DFT results

* Li$_6$Gd$_2$UN$_6$ in #162: r²SCAN volume 12 Å³ per atom